DFT results

[DFT-PBEsol] Sc2As [P4/nmm], (001) surface, 7.4 Å film: work function = 2.57 eV